Calculated properties

According to r2SCAN+U, CrCsAs₂O₇ in No. 14 has a density of 4.42 g/cm³. At the r2SCAN+rVV10 level, InZnLaTe₃ in No. 63 shows a density of 5.86 g/cm³. According to r2SCAN+rVV10, Ba3BiN2 in Cmcm has a density of 5.89 g/cm³. According to r2SCAN, Ba2Sr5Zn in Pbam has a density of 3.13 g/cm³.